| Compound | System | Method | Remark | Ionization energy [eV] |
|---|---|---|---|---|
| CdCl2 (cadmium dichloride) | freestanding sheet, 180°-twisted bilayer with Cl directly above non-interfacial Cl | HSE03 | - | 8.8 |
| SnS2 | sheet, two layers, parallel, S over Sn | r2SCAN+D3(BJ) | - | 7.1 |
| Bi2S3 (bismuth sulphide) | freestanding sheet, bilayer, parallel stacking, S over S | r2SCAN+D3(BJ) | - | 6.5 |
| SnSSe | freestanding sheet, bilayer, 180° twist, Se on top of S | PBE+D3(BJ) | doubtful | 6.3 |